First-principles data

When a fluorine-on-nitrogen substitution next to a beryllium-on-gallium substitution in gallium(III) nitride (GaN) (charge +1, Cs symmetry, local vibrational mode: the 2nd highest of 5) is calculated with r2SCAN (remark: may lie within the host's longitudinal optical band), the share of the mode's kinetic energy (on the defect's Be) is 0.47, the share of the mode's kinetic energy (on an N 1.71 Å from the defect's Be) is 0.13, the share of the mode's kinetic energy (on an N 1.70 Å from the defect's Be, the higher in share of 2 such) is 0.09, the share of the mode's kinetic energy (on an N 1.70 Å from the defect's Be, the lower in share of 2 such) is 0.07 and the angle of the motion from the c axis (for the defect's Be) is 21 degrees.
We ran r2SCAN on a silicon-on-arsenic substitution next to an oxygen-on-arsenic substitution in gallium(III) arsenide (GaAs) (charge 0, Cs symmetry, local vibrational mode: the 4th highest of 6) and found that its share of the mode's kinetic energy (on the defect's O) is 0.92, its share of the mode's kinetic energy (on a Ga 2.03 Å from the defect's O, the higher in share of 2 such) is 0.02, its share of the mode's kinetic energy (on a Ga 2.03 Å from the defect's O, the lower in share of 2 such) is 0.02 and its angle of the motion from a ⟨110⟩ direction (for the defect's O) is 1 degrees.